Simulation summary

[LAK on r²SCAN geometries] InGaZnO₄ quenched into the amorphous state at 270 K ps⁻¹, Zn atom (bonded to 4 O at 1.92 to 1.99 Å), defect-free, quenched sample 7 (remark: such values missed their lab check; a learned potential made the glass): quadrupole coupling C_Q of ⁶⁷Zn = 17.9 MHz